First-principles data

According to PBE, an In_Zn center in Mg2Cu3Zn in R-3m (substituted fraction x = 1/4) (remark: doubtful) has a density of states within about 0.4 eV of the Fermi energy of 0.378 states/eV per atom.
At the LDA level, a (001) slab of Co2Si-type Ni2Ge (thickness t = 7.3 Å) shows an electron work function of 4.6 eV.